Calculated properties

| compound | space group | theory | remark | result | experimental value |
|---|---|---|---|---|---|
| ThWSi2 | Pnma | DFT-r2SCAN | - | elastic shear modulus 73 GPa; Young modulus 188 GPa | - |
| orthorhombic Ti4CuN2 (titanium copper nitride) | Cmcm | DFT-r2SCAN | - | theoretical density 5.60 g/cm³; decomposition energy ΔEd (compound minus competing phases) 0 meV atom⁻¹; cohesive energy Ec 5.85 eV per atom; DOS at EF 0.49 per eV per atom | - |
| monoclinic BiSb3Se6 | P21/m | r2SCAN+rVV10, harmonic | - | minimum r2SCAN phonon frequency at cell-doubling zone-boundary points (negative if imaginary) 9 1/cm; r2SCAN maximum zone-center phonon frequency without the nonanalytic correction 213 1/cm; lowest Γ-point optical phonon frequency (r2SCAN, negative if imaginary) 21 1/cm; average phonon frequency ⟨ω⟩ calculated with r2SCAN 110 1/cm; zero-point vibrational energy (ZPVE) from the r2SCAN meta-GGA 20.4 meV atom⁻¹; ratio of the upper to the lower edge of the first phononic band gap (r2SCAN with van der Waals correction, 1 if gapless) 1 | - |
| triclinic Cr6O11 (chromium oxide) | P-1 | DFT-HSE06 | - | volume 9.6 Å³ per atom | - |
| triclinic Cu5Na2O14Si4 | P-1 | Meep, on r2SCAN+U with the gap of HSE06 | - | extinction ratio of the wire-grid polariser at a wavelength of 248 nm 4.5 dB; wire grid polarizer transmission (248 nm) 77 % | - |
| tetragonal Al2PSb | I-42d | phonons at Γ and the response to a field (r2SCAN+rVV10) | - | static dielectric constant used in AMSET 10.9; ħω_po 52 meV | - |
| Sc7Ge2Te2 | Imm2 | DFT-r2SCAN | - | volume 22.4 Å³ per atom | - |
| Mg6AgIn3 | P21/m | r2SCAN+rVV10 | - | volume 21.4 Å³ per atom | - |
| trigonal MgCd4Se5 (magnesium cadmium selenide) | P3m1 | DFT-HSE06 | - | total (electronic + ionic) dielectric constant 8.8 | - |
| tetragonal YCoGa3Ge (yttrium cobalt gallium germanide) | I4mm | DFT-r2SCAN | - | theoretical density 6.90 g/cm³; decomposition energy ΔEd (compound minus competing phases) 15 meV atom⁻¹; cohesive energy Ec 4.02 eV per atom; DOS at EF 0.25 per eV per atom | - |
| orthorhombic La2SnO (lanthanum tin oxide) | Cmcm | DFT-r2SCAN | - | compression modulus 66 GPa | - |
| monoclinic CaNbO4 (calcium niobium oxide) | P21/c | DFT-HSE06 | - | total (electronic + ionic) dielectric constant 37.1 | - |
| tetragonal Sr3GaWO7 (strontium gallium tungsten oxide) | I4mm | r2SCAN+U | - | volume 13.4 Å³ per atom | - |
| monoclinic rhodium diantimonide(001) surface | P21/c | DFT-r2SCAN | - | γ_surf 0.94 J/m2 | - |
| orthorhombic intermetallic BaZn | Pnma | DFT-r2SCAN | - | formation enthalpy -0.18 eV per atom | - |
| monoclinic As4Mn3O16Zn3(001) surface | P21/c | r2SCAN+U | - | γ_surf 0.60 J/m2 | - |
| orthorhombic MgO5Te2 | Pbcn | PBE0 | - | optical dielectric constant 3.85; wavenumber of the lowest optical phonon at the Γ point 42 1/cm; highest zone-centre vibrational frequency including the LO shift 834 1/cm | - |
| HfMo2O8 | C2/m | r2SCAN+rVV10 | - | theoretical density 5.32 g/cm³; decomposition energy ΔEd (compound minus competing phases) 22 meV atom⁻¹; cohesive energy Ec 6.32 eV per atom | - |
| PbTi(BO3)2 | R-3 | DFT-HSE06 | - | volume 11.4 Å³ per atom | - |
| Cs2AgBiCl6 double perovskite | Fm-3m | DFT-r2SCAN | - | electronic part of the relative permittivity at the r²SCAN level 3.88 | - |
| cubic CdZn3S4 (cadmium zinc sulfide) | P-43m | DD-RSH-CAM with spin-orbit coupling | - | calculated lowest direct band-to-band transition energy minus band gap in DD-RSH-CAM 0.00 eV | - |
| CaAgVO4 | Pnma | r2SCAN+U, of the electrons alone, at long wavelengths | - | optical anisotropy Δn 0.175; RI 2.020 | - |
| rhombohedral La6IrO12 (lanthanum iridium oxide) | R-3 | Meep, on r2SCAN with the gap of HSE06 | - | extinction ratio of the wire-grid polariser at a wavelength of 248 nm 1.0 dB; wire grid polarizer transmission (248 nm) 96 % | - |
| tetragonal intermetallic Ta2Cu | I4/mcm | r2SCAN, for the best-conducting or the mean polarisation | above a zero of ε1 at 1.67 eV that is too damped to count | ħω_p of the lowest plasmon (most conductive polarisation or polarisation average) 19.89 eV | - |
| trigonal LiCaNi2P2 (lithium calcium nickel phosphide) | P-3m1 | r2SCAN+rVV10 | - | hyperbolic bandwidth 0.00 eV; C* value in CIELAB colour space 14; L* colour parameter 70; a* value -2; b* value 14; minimum plasma energy over polarizations 3.40 eV | - |
| ScGaN2 | Pna21 | r2SCAN with independent particles and HSE06's gap | - | Abbe number 23.7; polarization-dependent absorption edge shift 0.20 eV; high-frequency dielectric constant ε∞ in the independent-particle approximation 5.41; maximum theoretical power conversion efficiency (PCE) of a solar absorber layer 500 nm thick 0.0 %; absorption coefficient at 589 nm 0.00 per μm | - |
| hexagonal ErZn3P3 (erbium zinc phosphide) | P63/mmc | DFT-HSE06 | 4f levels left out | calculated direct gap Eg^dir 2.02 eV; calculated band gap including spin-orbit coupling 0.81 eV | - |
| orthorhombic intermetallic Sc5Rh2In4 | Pbam | DFT-r2SCAN | - | formation enthalpy -0.77 eV per atom | - |
| rhombohedral AcGaN (actinium gallium nitride) | R-3m | r2SCAN+rVV10 | - | elastic shear modulus 44 GPa; Young modulus 114 GPa | - |
| tetragonal GaO6Si2Tl | I41/a | DFT-r2SCAN | - | magnetization M 0.00 μB/atom | - |
| monoclinic Y3GaTe2 (yttrium gallium telluride) | C2/m | DFT-r2SCAN | - | theoretical density 5.72 g/cm³; decomposition energy ΔEd (compound minus competing phases) 13 meV atom⁻¹; cohesive energy Ec 4.62 eV per atom; DOS at EF 0.22 per eV per atom | - |
| B2 caesium chloride | - | PBE0 | - | optical dielectric constant 2.63; wavenumber of the lowest optical phonon at the Γ point 81 1/cm; highest zone-centre vibrational frequency including the LO shift 150 1/cm | electronic permittivity 2.62 (optical frequencies) |